Calculated properties

| compound | case | functional | remark | result |
|---|---|---|---|---|
| aqueous cleavage of the Si-N bond of Si(OH)-NH at a corner of the cage Si4(NH)6, whose other corners bear H (a cluster model of silicon nitride) by water | 3 further explicit waters, in pure water, direct path with no adduct | r2SCAN-D4/SMD//B3LYP-D4 | this method missed its lab check; the change with temperature is unreliable; ωB97M-V's Si-N barriers are far below those from measured etch rates | log10 of the pseudo-first-order Eyring rate constant per bond in s⁻¹ at 80 °C in pure water 4.6; log10 of the pseudo-first-order Eyring rate constant per bond in s⁻¹ at 160 °C in pure water 4.5 |
| wet-etch step in which aqueous HF2⁻ breaks the Si-Ge bond of the SiGe cluster model Si(GeH3)(OH)2-GeH3 | 3 further explicit waters, etchant at 1 mol/L, associative path | ωB97M-V/C-PCM//B3LYP-D4 | this method missed its lab check; the change with temperature is unreliable; ωB97M-V's barriers for Ge and SiGe are far above those from measured etch rates | log10 of the pseudo-first-order Eyring rate constant per bond in s⁻¹ at 80 °C and 1 mol/L etchant 3.7 |
| aqueous reaction of water with the SiO2 model cluster Si(OH)3-OSi(OH)F2 that breaks the Si–O bond | 3 further explicit waters, in pure water, associative path | ωB97M-V/C-PCM//B3LYP-D4 | this method missed its lab check; the change with temperature is unreliable | log10 of the pseudo-first-order Eyring rate constant per bond in s⁻¹ at 80 °C in pure water -0.1; log10 of the pseudo-first-order Eyring rate constant per bond in s⁻¹ at 160 °C in pure water 0.3 |
| reaction of the F⁻ anion with Si(OH)3–OSiH3 (model compound for SiO2) that cleaves the Si–O linkage in water | 2 further explicit waters, etchant at 1 mol/L, associative path | ωB97M-V/C-PCM//B3LYP-D4 | this method missed its lab check; the change with temperature is unreliable | log10 of the pseudo-first-order Eyring rate constant per bond in s⁻¹ at 80 °C and 1 mol/L etchant 5.4 |
| Si–O scission (cluster: Si(OSiH3)(CH3)2-OSiH3, model for: low-k OSG, etchant: aq. OH⁻) | 3 further explicit waters, etchant at 1 mol/L, associative path | ωB97M-V/C-PCM//B3LYP-D4 | this method missed its lab check; the change with temperature is unreliable | log10 of the pseudo-first-order Eyring rate constant per bond in s⁻¹ at 80 °C and 1 mol/L etchant 2.2 |
| Si(GeH3)(SiH3)(OH)-H + HF2⁻ (aqueous Si-H cleavage, SiGe cluster model) | 3 further explicit waters, etchant at 1 mol/L, associative path | LC-ωPBE-D3(BJ)/SMD//B3LYP-D4 | this method missed its lab check; the change with temperature is unreliable | log10 of the pseudo-first-order Eyring rate constant per bond in s⁻¹ at 80 °C and 1 mol/L etchant 2.4 |
| the aqueous cleavage of the Si-F bond of Si(OSiH3)3-F (a cluster model of fluorinated SiO2) by NH3 | 3 further explicit waters, etchant at 1 mol/L, associative path | ωB97M-V/C-PCM//B3LYP-D4 | this method missed its lab check; the change with temperature is unreliable | log10 of the pseudo-first-order Eyring rate constant per bond in s⁻¹ at 80 °C and 1 mol/L etchant -3.7 |
| the aqueous cleavage of the Si-N bond of SiF3-NHSiH3 (a cluster model of silicon nitride) by HF2⁻ | no further explicit waters, etchant at 1 mol/L, associative path | LC-ωPBE-D3(BJ)/SMD//B3LYP-D4 | this method missed its lab check; the change with temperature is unreliable; with so few waters the separated reactants lie too high, so the etchant seems too reactive; ωB97M-V's Si-N barriers are far below those from measured etch rates | log10 of the pseudo-first-order Eyring rate constant per bond in s⁻¹ at 80 °C and 1 mol/L etchant 7.4 |
| hydrolytic cleavage of the silicon–carbon bond in Si(OH)3-CH(SiH3)2 (a molecular model for SiC or SiCO) by H3O⁺ in aqueous acid | 3 further explicit waters, etchant at 1 mol/L, dissociative path | PBE0-D3(BJ)/SMD//B3LYP-D4 | this method missed its lab check; the change with temperature is unreliable; probably too high, as the hydronium must stay beside the bond | log10 of the pseudo-first-order Eyring rate constant per bond in s⁻¹ at 80 °C and 1 mol/L etchant -13.7; log10 of the pseudo-first-order Eyring rate constant per bond in s⁻¹ at 160 °C and 1 mol/L etchant -10.7 |
| the aqueous cleavage of the Si-O bond of Si(OH)2-O in the ring Si(OH)2O(SiH2O)3 (a cluster model of SiO2) by HF | 3 further explicit waters, etchant at 1 mol/L, associative path | PBE0-D3(BJ)/SMD//B3LYP-D4 | this method missed its lab check; the change with temperature is unreliable | log10 of the pseudo-first-order Eyring rate constant per bond in s⁻¹ at 80 °C and 1 mol/L etchant 2.6 |
| HF-mediated water attack that cleaves the Si–O bond of Si(CH3)(OH)2-OSiH3 (a molecular model of a low-κ organosilicate) in aqueous solution | 3 further explicit waters, etchant at 1 mol/L, direct path with no adduct | r2SCAN-D4/SMD//B3LYP-D4 | this method missed its lab check; the change with temperature is unreliable | log10 of the pseudo-first-order Eyring rate constant per bond in s⁻¹ at 80 °C and 1 mol/L etchant -1.2 |
| hydrolytic cleavage of the Si–H bond in Si(OH)3-H in liquid water | 3 further explicit waters, in pure water, associative path | DLPNO-CCSD(T)/CBS//B3LYP-D4 plus ωB97M-V/SMD solvation | this method missed its lab check; the change with temperature is unreliable | log10 of the pseudo-first-order Eyring rate constant per bond in s⁻¹ at 80 °C in pure water -5.4; log10 of the pseudo-first-order Eyring rate constant per bond in s⁻¹ at 160 °C in pure water -3.6 |
| wet-etch step in which aqueous HF2⁻ breaks the Si-N bond of the SiBN cluster model Si(NH2)3-NHBH2 | 3 further explicit waters, etchant at 1 mol/L, associative path | r2SCAN-D4/SMD//B3LYP-D4 | this method missed its lab check; the change with temperature is unreliable; probably overstates the barrier, as another protonated group would leave first; a lower path may exist; ωB97M-V's Si-N barriers are far below those from measured etch rates | log10 of the pseudo-first-order Eyring rate constant per bond in s⁻¹ at 80 °C and 1 mol/L etchant -0.7 |
| Si–C bond cleavage in the SiC or SiCO cluster model Si(OH)3-CH2Si(OH)3 by OH⁻ in aqueous solution | 3 further explicit waters, etchant at 1 mol/L, associative path | ωB97M-V/C-PCM//B3LYP-D4 | this method missed its lab check; the change with temperature is unreliable | log10 of the pseudo-first-order Eyring rate constant per bond in s⁻¹ at 80 °C and 1 mol/L etchant -1.3 |
| aqueous cleavage of the Si-O bond of Si(OH)-O at a bridgehead of the cage Si(OSiH2O)3SiH (a cluster model of SiO2) by F⁻ | 3 further explicit waters, etchant at 1 mol/L, associative path | r2SCAN-D4/SMD//B3LYP-D4 | this method missed its lab check; the change with temperature is unreliable | log10 of the pseudo-first-order Eyring rate constant per bond in s⁻¹ at 80 °C and 1 mol/L etchant 4.0 |
| aqueous cleavage of the Si-O bond of SiF3-OAs(OH)2 (a cluster model of arsenic-doped oxide) by F⁻ | 3 further explicit waters, etchant at 1 mol/L, associative path | PBE0-D3(BJ)/SMD//B3LYP-D4 | this method missed its lab check; the change with temperature is unreliable | log10 of the pseudo-first-order Eyring rate constant per bond in s⁻¹ at 80 °C and 1 mol/L etchant 7.2 |
| Si(OSiH3)(OH)2-Cl + HF2⁻ (aqueous Si–Cl cleavage, cluster model of residual Cl in SiO2) | 3 further explicit waters, etchant at 1 mol/L, associative path | LC-ωPBE-D3(BJ)/SMD//B3LYP-D4 | this method missed its lab check; the change with temperature is unreliable | log10 of the pseudo-first-order Eyring rate constant per bond in s⁻¹ at 80 °C and 1 mol/L etchant 5.9 |
| aqueous cleavage of the In-O bond of In(OH)2(H2O)-OZn(OH)(H2O)2 (a cluster model of an oxide of In, Ga, Zn or Sn, such as IGZO or ITO) by acid hydrolysis with H3O⁺ | 3 further explicit waters, etchant at 1 mol/L, hydrolysis | ωB97M-V/C-PCM//B3LYP-D4 | this method missed its lab check; the change with temperature is unreliable; the metal has fewer neighbors than in many solids, so may react far more easily than its film; the metal may hold too few waters; ωB97M-V's barriers on metals are below measured ones; forms with a further bridge, which can be much lower, were left out | log10 of the pseudo-first-order Eyring rate constant per bond in s⁻¹ at 80 °C and 1 mol/L etchant 4.6; log10 of the pseudo-first-order Eyring rate constant per bond in s⁻¹ at 160 °C and 1 mol/L etchant 5.9 |
| the aqueous cleavage of the Si-O bond of Si(OSiH3)2F-OSiH3 (a cluster model of SiO2) by H2F3⁻ | 3 further explicit waters, etchant at 1 mol/L, associative path | LC-ωPBE-D3(BJ)/SMD//B3LYP-D4 | this method missed its lab check; the change with temperature is unreliable | log10 of the pseudo-first-order Eyring rate constant per bond in s⁻¹ at 80 °C and 1 mol/L etchant 3.1 |
| the aqueous oxidation of the Si-Si bond of SiH2(OH)-SiH2SiH3 (a cluster model of silicon) by peracetic acid | 3 further explicit waters, etchant at 1 mol/L, multistep oxidation | ωB97M-V/C-PCM//B3LYP-D4 | this method missed its lab check; the change with temperature is unreliable | log10 of the pseudo-first-order Eyring rate constant per bond in s⁻¹ at 80 °C and 1 mol/L etchant -2.5 |
| aqueous cleavage of the Si-O bond of Si(CH3)3-OSi(OH)3 (a cluster model of a silylated oxide or low-k film) by water (helped by H2PO4⁻) | 3 further explicit waters, etchant at 1 mol/L, direct path with no adduct | ωB97M-V/C-PCM//B3LYP-D4 | this method missed its lab check; the change with temperature is unreliable | log10 of the pseudo-first-order Eyring rate constant per bond in s⁻¹ at 80 °C and 1 mol/L etchant -6.7; log10 of the pseudo-first-order Eyring rate constant per bond in s⁻¹ at 160 °C and 1 mol/L etchant -5.0 |
| aqueous cleavage of the Si-C bond of Si(OH)3-CH2Cl (a cluster model of a low-k film, as made or after a plasma) by OH⁻ | 3 further explicit waters, etchant at 1 mol/L, associative path | r2SCAN-D4/SMD//B3LYP-D4 | this method missed its lab check; the change with temperature is unreliable | log10 of the pseudo-first-order Eyring rate constant per bond in s⁻¹ at 80 °C and 1 mol/L etchant -1.7 |
| aqueous cleavage of the Si-N bond of SiF3-NHSiH3 (a cluster model of silicon nitride) by water (helped by acetic acid) | 3 further explicit waters, etchant at 1 mol/L, associative path | LC-ωPBE-D3(BJ)/SMD//B3LYP-D4 | this method missed its lab check; the change with temperature is unreliable; ωB97M-V's Si-N barriers are far below those from measured etch rates | log10 of the pseudo-first-order Eyring rate constant per bond in s⁻¹ at 80 °C and 1 mol/L etchant 7.4 |
| the aqueous oxidation of the Si-Si bond of Si(GeH3)(SiH3)(OH)-SiH3 (a cluster model of SiGe) by peracetic acid | 3 further explicit waters, etchant at 1 mol/L, multistep oxidation | LC-ωPBE-D3(BJ)/SMD//B3LYP-D4 | this method missed its lab check; the change with temperature is unreliable | log10 of the pseudo-first-order Eyring rate constant per bond in s⁻¹ at 80 °C and 1 mol/L etchant -5.2 |
| aqueous cleavage of the Si-N bond of Si(NH2)3-N(SiH3)2 (a cluster model of silicon nitride) by acetic acid | 3 further explicit waters, etchant at 1 mol/L, associative path | ωB97M-V/C-PCM//B3LYP-D4 | this method missed its lab check; the change with temperature is unreliable; probably overstates the barrier, as another protonated group would leave first; ωB97M-V's Si-N barriers are far below those from measured etch rates | log10 of the pseudo-first-order Eyring rate constant per bond in s⁻¹ at 80 °C and 1 mol/L etchant -1.7 |
| the aqueous cleavage of the Si-N bond of Si(OH)3-NH2 (a cluster model of silicon nitride) by water | no further explicit waters, etchant at 1 mol/L, associative path | PBE0-D3(BJ)/SMD//B3LYP-D4 | this method missed its lab check; the change with temperature is unreliable; ωB97M-V's Si-N barriers are far below those from measured etch rates | log10 of the pseudo-first-order Eyring rate constant per bond in s⁻¹ at 80 °C in pure water -0.5; log10 of the pseudo-first-order Eyring rate constant per bond in s⁻¹ at 160 °C in pure water 1.1 |
| GeH(GeH3)(OH)-H + H2O2 reaction (Ge–H oxidation, aqueous, Ge cluster model) | 3 further explicit waters, etchant at 1 mol/L, one-step oxidation | ωB97M-V/C-PCM//B3LYP-D4 | this method missed its lab check; the change with temperature is unreliable; B3LYP-D4 and ωB97M-V disagree, so the saddle may be misplaced; probably too high, as this functional overestimates saddles with a long O-O bond; ωB97M-V's barriers for Ge and SiGe are far above those from measured etch rates | log10 of the pseudo-first-order Eyring rate constant per bond in s⁻¹ at 80 °C and 1 mol/L etchant -12.9 |
| In–O bond cleavage in In(OH)2(H2O)-OIn(OH)2(H2O) (a cluster model of In2O3) by NH3 in aqueous solution | 3 further explicit waters, etchant at 1 mol/L, a path on which the metal first binds the new group | ωB97M-V/C-PCM//B3LYP-D4 | this method missed its lab check; the change with temperature is unreliable; the metal has fewer neighbors than in many solids, so may react far more easily than its film; the metal may hold too few waters; ωB97M-V's barriers on metals are below measured ones; forms with a further bridge, which can be much lower, were left out | log10 of the pseudo-first-order Eyring rate constant per bond in s⁻¹ at 80 °C and 1 mol/L etchant 5.6 |
| Si-N bond scission by aqueous H3PO4 in Si(NHSiH3)2(NH2)-NH2 (a model cluster for Si3N4) | 3 further explicit waters, etchant at 1 mol/L, associative path | r2SCAN-D4/SMD//B3LYP-D4 | this method missed its lab check; the change with temperature is unreliable; ωB97M-V's Si-N barriers are far below those from measured etch rates | log10 of the pseudo-first-order Eyring rate constant per bond in s⁻¹ at 80 °C and 1 mol/L etchant 9.4; log10 of the pseudo-first-order Eyring rate constant per bond in s⁻¹ at 160 °C and 1 mol/L etchant 8.0 |
| breaking of the germanium-hydrogen bond in GeH(SiH3)(OH)-H (a molecular model of SiGe) by the F⁻ ion in water | 3 further explicit waters, etchant at 1 mol/L, associative path | r2SCAN-D4/SMD//B3LYP-D4 | this method missed its lab check; the change with temperature is unreliable; rough, as its top isn't a saddle; ωB97M-V's barriers for Ge and SiGe are far above those from measured etch rates | log10 of the pseudo-first-order Eyring rate constant per bond in s⁻¹ at 80 °C and 1 mol/L etchant -8.9 |
| aqueous cleavage of the Si-N bond of Si(OH)3-NHSiH3 (a cluster model of silicon nitride) by NH2OH (by its O) | 3 further explicit waters, etchant at 1 mol/L, associative path | ωB97M-V/C-PCM//B3LYP-D4 | this method missed its lab check; the change with temperature is unreliable; ωB97M-V's Si-N barriers are far below those from measured etch rates | log10 of the pseudo-first-order Eyring rate constant per bond in s⁻¹ at 80 °C and 1 mol/L etchant -2.1 |
| the aqueous cleavage of the Si-H bond of SiH-H on an edge of a ten-atom cage cut from silicon and capped with H, as on a (100) face (a cluster model of silicon) by OH⁻ | 3 further explicit waters, etchant at 1 mol/L, associative path | r2SCAN-D4/SMD//B3LYP-D4 | this method missed its lab check; the change with temperature is unreliable | log10 of the pseudo-first-order Eyring rate constant per bond in s⁻¹ at 80 °C and 1 mol/L etchant 1.8 |